compound  space group  system  functional  remark  result
Ag5In2  Cccm  (010) surface  r2SCAN  -  E_surf 0.82 J m⁻²
CuSnPTe  R3m  -  r²SCAN+rVV10  -  ΔEf -0.10 eV atom⁻¹
HfN₃Zr₂  P3̄m1  -  r2SCAN  -  V/N 11.9 Å³ per atom
Hf4PdAg  P4/mmm  (001) surface  PBEsol  -  WF 4.35 eV
BaGaLaO₄  P2₁2₁2₁  -  r²SCAN+rVV10  -  ΔEf -3.05 eV atom⁻¹
Mg₇MnO₃₂Sc₁₆  P4̄3m  -  r²SCAN0  the magnetic order is undecided  maximum local magnetic moment 4.16 μ_B; magnetisation μ0M 0.09 T
Zr5Se8  Cm  -  r2SCAN  -  shear modulus of elasticity 20 GPa; elastic modulus (E) 52 GPa
Fe2Co5  C2/m  -  r2SCAN  -  crystal elongation from the Wulff construction 1.01; flatness of the equilibrium crystal shape 1.02; average surface energy of the equilibrium crystal shape 2.626 J m⁻²; E_form (5 nm NP) 0.119 eV atom⁻¹; degree of sphericity of the equilibrium crystal habit 0.94
ZnWO4  P2/c  -  r2SCAN  -  crystal elongation from the Wulff construction 1.07; flatness of the equilibrium crystal shape 1.721; dominant facet family's share of the equilibrium crystal shape (ECS) area 28 %; average surface energy of the equilibrium crystal shape 0.69 J m⁻²; E_form (5 nm NP) -2.077 eV atom⁻¹; degree of sphericity of the equilibrium crystal habit 0.89
Be₂GeP₄Sn  I4̄  -  r2SCAN  -  ΔEf -0.31 eV atom⁻¹
Pb3Mg2O8  P63mc  -  HSE06  -  HSE06 Fermi surface complexity factor for electrons 1; HSE06 electron effective mass along the lightest direction 0.26 m_e; me* (HSE06, heaviest direction) 0.31 m_e; HSE06 minimum direct CB1–CB2 splitting near the CBM 1.6 eV; assured electron complexity factor (HSE06) 1; assured electron DOS mass mde calculated with the HSE06 hybrid functional 0.27 m_e
Ca₆O₁₇P₄Sr  R3̄m  -  r2SCAN  -  ΔEf -3.16 eV atom⁻¹
Pb₂Pt  I4/mcm  (110) surface  PBEsol  -  WF 3.92 eV
NiPt₃Si₄  P2₁/m  Cu interstitial  r2SCAN  with one Ni atom pushed out of its site  effective volume of one added copper atom 13.8 Å³
Sr5Ta4O15  P-3m1  (0001) surface  r²SCAN+rVV10  -  E_surf 1.13 J m⁻²
antiperovskite AlNTi₃  -  (100) surface  r2SCAN  -  adsorption energy E_ads of F at the r2SCAN level -2.369 eV
Mg2HgCdTe4  I-42m  neutral Cd vacancy  r²SCAN+rVV10  -  ΔM_tot per vacancy 0.00 μ_B
BiInS  C2/m  -  HSE06  -  calculated Eg (direct) 0.78 eV
Co₅Ga₂Mn  I4/mmm  -  r2SCAN  -  mass per unit volume 8.75 g/cm³; E_hull (compound itself excluded from the hull) 28 meV per atom; crystal binding energy relative to isolated atoms 4.19 eV atom⁻¹; total DOS at the Fermi energy 0.27 per eV per atom
Co₃Fe₂Si  P3̄m1  -  r2SCAN  -  V/N 11.1 Å³ per atom
Mn7InN2  Fm-3m  -  r2SCAN  -  ΔEf -0.31 eV atom⁻¹
MgZr3N4  I4/mmm  (100) surface  r2SCAN  on (100), O next to Zr, H to N and Zr  r2SCAN activation energy for dissociation of adsorbed H₂O 0.12 eV; energy of the H₂O dissociation transition state with the r2SCAN functional -0.528 eV
Ba₁₆Cu₃₁NaO₃₂  C2/m  -  r2SCAN  -  V/N 16.5 Å³ per atom
AlC₃Mo₂Nb₂  P3m1  no spin  r2SCAN  -  V/N 12.4 Å³ per atom
CoSi₂Zr₂  C2/m  (112) surface  r²SCAN+rVV10  -  WF 4.22 eV
YNiRh2B  P4/mmm  (101) surface, no spin  r2SCAN  -  E_surf 2.19 J m⁻²
BaS₄Sn₃  Pm  -  HSE06  -  calculated Eg (direct) 1.28 eV
In2SbTe  I41/amd  -  r²SCAN+rVV10  -  net magnetization 0.00 μ_B/atom
Pd₅V  Cmmm  (010) surface  RPBE  -  RPBE adsorption energy of H -0.25 eV; RPBE adsorption energy of OH 0.74 eV; ΔE_H* − ΔE_OH* from RPBE -0.99 eV
As₂BaCu₆  P4/mmm  -  r2SCAN  -  shear modulus of elasticity 28 GPa; elastic modulus (E) 75 GPa
Ag2ZnGeSe4  I-4  -  r2SCAN  -  shear modulus of elasticity 16 GPa; elastic modulus (E) 43 GPa
NaGdCoWO6  P21  -  a learned potential, on slabs that it relaxed and DFT didn't  -  area-weighted surface energy of the Wulff shape (MLIP-relaxed slabs, no DFT relaxation) 1.19 J m⁻²; area fraction of the dominant facet family in the Wulff shape (MLIP-relaxed slabs, no DFT relaxation) 29 %; Wulff shape flatness (MLIP-relaxed slabs, no DFT relaxation) 1.36; elongation of the Wulff construction from slabs optimized with a machine learning interatomic potential but not with DFT 1.1; ECS sphericity from MLFF-relaxed slabs without DFT relaxation 0.93